First-principles data

According to r2SCAN, Zr substituting for Sc (next to 1 Co and 7 Ir) in Sc3Ir2Co in P-3m1 (16.7% Zr) has an electronic density of states near the Fermi level (within about 0.4 eV) of 0.289 states/eV per atom, a net spin magnetisation per cell of 1.587 μ_B and a largest atomic spin magnetic moment of 1.392 μ_B. At the GAM level, TiMo3Si2C6 in No. 156 shows an electronic density of states near the Fermi level (within about 0.4 eV) of 0.455 states/eV per atom. According to SCAN, In2Ga2P3As in No. 6 has a theoretical max. energy gap near EF of 0.733 eV and a theoretical HOMO-LUMO gap of 0.733 eV. At the r²SCAN+rVV10 level, S-site I (next to 1 Ca and 3 Mo) in CaMo6S8 in No. 148 (12.5% I) shows an electronic density of states near the Fermi level (within about 0.4 eV) of 0.402 states/eV per atom. At the HSE06 level, a film with its surfaces parallel to the (100) planes of CdCoOS (about 11 Å thick (on the ordered crystal's own axes), with Pb for the outermost Cd) shows an ionization potential of 4.94 eV. According to rev-vdW-DF2, AlIn2GaSe2S2 in No. 8 has a hole eff. mass (directional harmonic avg.) of 0.406 m_0. At the DSH level, a neutral vacant B site (3-fold site) in CaB2S4 in No. 9 (42-atom cell) (remark: doubtful: the result may have an error that comes from the set-up or the analysis) shows a largest atomic spin magnetic moment of 0.305 μ_B. At the PBEsol level, Be-site Ga (site 1 of 2) in MgBe2Te3 in No. 9 (1 in 12) (remark: doubtful) shows a net spin magnetisation per cell of 0.228 μ_B and a largest atomic spin magnetic moment of 0.051 μ_B. At the r2SCAN level, the Mg3RhCu2(1 1 0) surface in No. 123 (6.6 Å film) shows a surface energy per unit area of 1.29 J/m^2. At the r2SCAN level, the La2AlSi(1 0 0) surface in No. 11 (5.8 Å film) shows a mean distance to the closest neighbouring atom of 2.852 angstrom, a slab thickness between the outermost nuclei of 3.534 angstrom and a shortest nearest-neighbor distance of 2.598 angstrom. At the r2SCAN level, the (110) surface of Y4PtIn3 in P4/mmm (10.0 Å film) shows a surface energy per unit area of 0.93 J/m^2. At the PET-OMat-S (machine-learned potential) level, BaPdGe in P213 (remark: without LO-TO splitting) shows a highest phonon wavenumber at q = 0 (without LO–TO splitting) of 216 cm⁻¹. According to PBEsol, the Ti3AgTe6(11-20) surface in No. 148 (13.1 Å film) has a theoretical energy band gap of 0.00 eV. At the optB86b-vdW level, LiNbO3-type ZnTiO3 in R3c shows a theoretical max. energy gap near EF of 2.889 eV and a theoretical HOMO-LUMO gap of 2.889 eV. In the lab, ZnTiO3 (R-3) shows a band gap of 3.06 eV. At the r2SCAN level, Hf substituting for Y in Y2RuFe3 in P63/mmc (1 in 12) shows an electronic density of states near the Fermi level (within about 0.4 eV) of 0.745 states/eV per atom, a near-EF spin polarization of -39.22 %, a net spin magnetisation per cell of 38.34 μ_B and a largest atomic spin magnetic moment of 2.545 μ_B. At the r2SCAN level, a (100) film of Ca3Mg2Al7 (about 14 Å thick (on the ordered crystal's own axes), with Cd for the outermost Al) (remark: doubtful: a label or description may not fit the structure that was computed) shows an electronic density of states near the Fermi level (within about 0.2 eV) of 0.442 states/eV per atom. At the WC level, the Ca2LaZn3(1 1 0) surface in No. 123 (10.2 Å film) shows a work function φ of 1.92 eV. At the HSE06 level, a film with its surfaces parallel to the (100) planes of SrMnSi (about 10 Å thick (on the ordered crystal's own axes), with Ba for the outermost Sr) (remark: doubtful) shows a work function φ of 2.52 eV. At the PBEsol level, Co-site Sb in Mn2CoAl in No. 216 (1 in 8) (remark: doubtful) shows a ΔE_sub of 3.19 eV. According to r²SCAN+rVV10, O-site Se (site 2 of 3) in sulfur trioxide (SO3) in No. 14 (1 in 24) has a theoretical max. energy gap near EF of 3.903 eV and a theoretical HOMO-LUMO gap of 3.903 eV. At the HSE06 level, the (0 1 0) facet of potassium tetrafluoromanganate(III) (KMnF4) in No. 14 (3.8 Å film) shows a mean distance to the closest neighbouring atom of 1.948 angstrom, a slab thickness between the outermost nuclei of 2.358 angstrom and a shortest nearest-neighbor distance of 1.783 angstrom. According to PBEsol, Ti2IrCo in No. 166 has an electronic density of states near the Fermi level (within about 0.4 eV) of 0.811 states/eV per atom and a largest atomic spin magnetic moment of 1.157 μ_B. According to r2SCAN, the Ta6W5Al(0 0 1) surface in No. 71 (20.5 Å film) has a work function φ of 4.98 eV. According to r2SCAN, S-site Se (next to 2 Te and 1 Zr) in a sheet of ZrTeS4 (1 in 48) (remark: doubtful: the cells may differ in a second way, such as a distortion that only some of them made, so their differences needn't come from the stated change) has a conduction band minimum below the vacuum level of 4.75 eV. At the r2SCAN level, a neutral vacant In site (site 3 of 3) in In3Al2P4Sb in No. 8 (30-atom cell, from the pure elements) shows a ΔEf of 4.38 eV. According to HSE03, the (101) surface of CaSc4Ga5 in P4/mmm (9.9 Å film) (remark: doubtful: it includes the strain energy of another functional's geometry) has a surface energy per unit area of 1.29 J/m^2. According to r2SCAN, the Pt2In3(0001) surface in No. 164 (16.6 Å film) has a mean distance to the closest neighbouring atom of 2.756 angstrom, a slab thickness between the outermost nuclei of 15.03 angstrom and a shortest nearest-neighbor distance of 2.682 angstrom. According to PBEsol, Sr3AlO in No. 221 has an average volume per atom of 26.7 Å³ per atom. At the HSE06 level, RbNaSe in No. 129 shows a theoretical direct band gap of 2.948 eV. At the HSE06 level, Cd3Zn3Te3SSe2 in No. 8 shows a density of 5.431 g/cm³, a mean distance to the closest neighbouring atom of 2.566 angstrom, an a of 18.64 angstrom, a length of lattice vector b of 4.291 angstrom, a c-axis lattice parameter of 8.690 angstrom and an angle between the a and c axes of the conventional cell of 103.2 °. According to r2SCAN, a neutral Pt-on-Al antisite in LaPt2Al3 in P6/mmm (36-atom cell) has an electronic density of states near the Fermi level (within about 0.4 eV) of 0.505 states/eV per atom. At the HISS level, phi-AgIn2 in No. 140 (remark: doubtful) shows an electronic density of states near the Fermi level (within about 0.4 eV) of 0.303 states/eV per atom.